DFT results

crystal & space group & case & method & remark & result \\
\hline
Mg₄SnSiO₈ & F-43m & - & SOGGA11 & - & CBM effective mass 0.37 m₀ \\
Hf₂RuCu & Fm-3m & +1.6% [110] uniaxial strain & PET-OMAD-S (machine-learned potential) & - & total energy per atom referenced to zero strain 1.765 meV/atom; tension-positive uniaxial stress 2.133 GPa \\
YScInN₃ & P3m1 & - & SG4 & - & volume per atom 13 A^3/atom \\
cobalt distannide (CoSn₂) & Fm-3m & -1% (001) biaxial strain & HSE06 & - & lowest optical-branch frequency at the BZ center (negative for an imaginary mode) 146.3 cm^-1 \\
Mg₂LaPt₂ & I4/mmm & - & PBEsol & without LO-TO splitting & highest-frequency Γ mode without LO–TO splitting 332 cm^-1 \\
Cd2MgS2Te & I-4m2 & - & HSE06 & - & calculated band gap E_g 1.8 eV \\
KHfF5 & Immm & - & LDA & without LO-TO splitting & highest-frequency Γ mode without LO–TO splitting 640 cm^-1 \\
TiCo₄Al₃ & I4/mmm & - & PET-OMat-S (machine-learned potential) & - & Voigt–Reuss–Hill shear modulus 76.76 GPa; aggregate Young's modulus Y (VRH) 201.3 GPa; elastic stiffness coefficient c11 316.4 GPa; elastic stiffness coefficient c12 63.99 GPa; elastic stiffness coefficient c13 149.4 GPa; elastic stiffness coefficient c33 238.5 GPa \\
KRhTe₂ & P-3m1 & - & MACE-MPA-0 (machine-learned potential) & - & elastic stiffness coefficient c44 15.82 GPa; ν (Hill average) 0.320; polycrystalline longitudinal elastic wave velocity v_l 3.457 km s⁻¹; shear sound speed (polycrystalline) 1.777 km s⁻¹; Debye temperature derived from elastic moduli 192.2 K \\
iron chromium sulfide (FeCr₂S₄) & C2/m & -1.6% (001) biaxial strain & HSE06 & - & density of states N(E) averaged over approximately E_F ± 0.2 eV 0.189 states/eV per atom; total energy per atom referenced to zero strain 5.005 meV/atom; ⟨σ_∥⟩ (tension positive) -3.988 GPa \\
TaNbWMo & P4mm & - & PBEsol & - & lowest optical-branch frequency at the BZ center (negative for an imaginary mode) 125.3 cm^-1; ρ_ab (phonon-limited, 300 K) 4.286 μΩ·cm; phonon-limited resistivity along the c axis at 300 K 4.514 μΩ·cm; EPC constant λ 0.245; mean free path of electrons at 300 K 17.11 nm \\
NbCuZn₂ & Cmmm & - & PBEsol & - & volume per atom 14 A^3/atom \\
Ga₂AlP₃ & Cmc2₁ & - & optPBE-vdW & - & volume per atom 21 A^3/atom \\
Na₂LiAg₃C₆ & R32 & - & r2SCAN & - & calculated band gap E_g 2.3 eV \\
Ga₅Sb₃N₆As₂ & P3m1 & - & r2SCAN & doubtful: this method may have relaxed the cell to another structure than the given one & volume per atom 17 A^3/atom \\
Na₂MgSiSe₄ & I-42m & - & PBEsol & - & CBM effective mass 0.19 m₀ \\